- tetragonal GaP (gallium monophosphide) (P4_2/mnm, #136), substitutional arsenic on the phosphorus site, 1 out of 16: hybrid DFT (HSE06) (remark: doubtful: it includes the strain energy of another functional's geometry) substitution energy E_sub 0.1 eV
- rhombohedral titanium carbide Ti8C5 (R-3m, #166), substitutional sulfur on the carbon site (site 3 of 3), 1 out of 10: r²SCAN+D3(BJ) substitution energy E_sub -0.1 eV
- cubic intermetallic Mn7Fe9 (Pm-3m, #221), substitutional copper on the iron site (next to 8 Fe), 1 out of 18: DFT (PBEsol) substitution energy E_sub 0.9 eV
- tetragonal palladium silver thallium chloride PdAgTl2Cl6 (I4/m, #87), substitutional cadmium on the thallium site, 1 out of 6: PET-OMat-S (machine-learned potential) substitution energy E_sub -0.2 eV
- beta-zinc molybdenum oxide, substitutional iridium on the zinc site, 1 out of 4: DFT (r2SCAN) substitution energy E_sub 3.4 eV
- trigonal tin antimonide SnSb11 (P3m1, #156), substitutional bismuth on the tin site, 1 out of 4: r²SCAN+SOC (remark: doubtful: it includes the strain energy of another functional's geometry) substitution energy E_sub 0.0 eV
- tetragonal intermetallic RhSn2 (I4/mcm, #140), substitutional silicon on the rhodium site, 1 out of 8: PET-MAD-S 1.6 (machine-learned potential) substitution energy E_sub 2.3 eV
- monoclinic scandium hafnium zirconium nitride Sc3Hf2ZrN6 (C2/m, #12), substitutional bismuth on the scandium site (site 2 of 2), 1 out of 12: DFT (r2SCAN) substitution energy E_sub 8.4 eV
- LaAu5 (P6/mmm), Sc substituting for La, 1 in 6: hybrid DFT (HSE06) (remark: doubtful: it includes the strain energy of another functional's geometry) substitution energy E_sub 1.4 eV
- trigonal InSiTe3 (P-31m, #162), substitutional molybdenum on the tellurium site, 1 out of 18: r²SCAN+rVV10 substitution energy E_sub 3.5 eV
- orthorhombic tantalum niobium tungsten sulfide TaNb2WS8 (Pmm2, #25), substitutional antimony on the sulfur site (next to 1 Nb and 2 Ta), 1 out of 16: rev-vdW-DF2 (remark: doubtful: it includes the strain energy of another functional's geometry) substitution energy E_sub 2.5 eV
- orthorhombic platinum copper germanide Pt2Cu5Ge (Pbam, #55), substitutional palladium on the platinum site, 1 out of 8: r²SCAN+SOC substitution energy E_sub 0.1 eV
- monoclinic Ta3WS7Se (Cm, #8), substitutional nitrogen on the sulfur site (site 6 of 7), 1 out of 21: r²SCAN+rVV10 substitution energy E_sub 1.4 eV
- trigonal Ga7AlSe5S3 (P3m1, #156), substitutional indium on the gallium site (site 4 of 7), 1 out of 21: r²SCAN+D3(BJ) substitution energy E_sub 0.1 eV
- rock salt stannous telluride (Fm-3m, #225), substitutional tantalum on the tin site, 1 out of 16: DFT (r2SCAN) substitution energy E_sub 2.1 eV
- monoclinic Sc4Sb2AsTe (P2/m, #10), substitutional titanium on the scandium site (next to 2 As, 3 Sb and 1 Te), 1 out of 16: PET-OMat-S (machine-learned potential) substitution energy E_sub 1.4 eV
- trigonal cadmium cobalt fluoride CdCo2F6 (P-31m, #162), substitutional gallium on the cobalt site, 1 out of 6: DFT (r2SCAN) substitution energy E_sub -0.2 eV
- cubic intermetallic HfFeCo4 (F-43m, #216), substitutional gold on the cobalt site, 1 out of 16: hybrid DFT (HSE06) (remark: doubtful: the cells may be in different spin or electronic states, so their differences needn't come from the stated change) substitution energy E_sub -0.8 eV
- tetragonal GeSiO4 (I-4, #82), substitutional tin on the germanium site, 1 out of 5: hybrid DFT (HSE06) (remark: doubtful: it includes the strain energy of another functional's geometry) substitution energy E_sub 1.1 eV
- monoclinic intermetallic Pt2PdNi3 (C2, #5), substitutional cobalt on the nickel site (site 3 of 3), 1 out of 18: DFT (PBEsol) substitution energy E_sub 0.0 eV
- MoSi2-type Au2Al, substitutional arsenic on the aluminum site, 1 out of 9: PET-OMat-S (machine-learned potential) substitution energy E_sub 1.7 eV
- La2Au3AgSi4 (P-4m2), Pd substituting for Au (5-fold site), 1 in 12: SG4 (remark: doubtful: it includes the strain energy of another functional's geometry) substitution energy E_sub -0.8 eV
- L21 Co2FeAl, substitutional iridium on the cobalt site, 1 out of 16: r²SCAN+rVV10 substitution energy E_sub -0.5 eV
- trigonal yttrium copper aluminum silicide Y3CuAl3Si2 (P31m, #157), substitutional cadmium on the aluminum site, 1 out of 9: r²SCAN+SOC (remark: doubtful: it includes the strain energy of another functional's geometry) substitution energy E_sub 0.5 eV
- cubic intermetallic Fe5Al8 (I-43m, #217), substitutional tin on the iron site (12-fold site), 1 out of 10: DFT (r2SCAN) substitution energy E_sub 2.6 eV
- cubic intermetallic MoNi5 (F-43m, #216), substitutional niobium on the molybdenum site, 1 out of 4: WC (remark: doubtful: it includes the strain energy of another functional's geometry) substitution energy E_sub -1.4 eV
- CsCl-type cobalt monosilicide (Pm-3m, #221), substitutional niobium on the cobalt site, 1 out of 16: MACE-MPA-0 (machine-learned potential) substitution energy E_sub 1.1 eV
- rutile VO2 (P42/mnm), P substituting for O, 1 in 16: r²SCAN+D3(BJ) substitution energy E_sub 5.8 eV
- zinc-blende GaAs (F-43m), Re substituting for Ga, 1 in 16: hybrid DFT (HSE06) (remark: doubtful: it includes the strain energy of another functional's geometry) substitution energy E_sub 3.2 eV
- monoclinic MgCu2SiS2Se2 (C2, #5), substitutional nitrogen on the sulfur site, 1 out of 8: DFT (PBEsol) substitution energy E_sub 1.3 eV
- cubic intermetallic ZnInSn (F-43m, #216), substitutional aluminum on the zinc site, 1 out of 8: hybrid DFT (HSE06) substitution energy E_sub 0.2 eV
- monoclinic tungsten molybdenum germanide WMo9Ge6 (C2, #5), substitutional niobium on the molybdenum site (6-fold site), 1 out of 18: vdW-DF-cx (remark: doubtful: it includes the strain energy of another functional's geometry) substitution energy E_sub -0.3 eV